First-principles data

We ran HSE06 on tetragonal InBi (P4/nmm, #129) (+2.4% biaxial strain parallel to (001)) and found that its calculated VBM–CBM gap is 0.00 eV.
We ran HSE06 on tetragonal Cu3AgCl4 (I-42m, #121) (+0.8% biaxial strain parallel to (001)) and found that its calculated VBM–CBM gap is 2.17 eV.